DFT results

Compound & System & Theory & Remark & NQCC C_Q for ¹⁷O [MHz] \\
\hline
InGaZnO4 quenched into the amorphous state at 270 K ps⁻¹ & O atom (bonded to 1 In and 3 Zn; 3.08 Å from the defect) at interstitial H (charge -1; as H on metal; nearest metals Ga at 1.6 Å, Zn at 3.0 Å, In at 3.0 Å, Zn at 3.1 Å and Ga at 3.2 Å) & LAK on r2SCAN geometries & such values missed their lab check; a learned potential made the glass; usually not the lowest form at this charge; includes a lasting rearrangement of the glass & 1.90 \\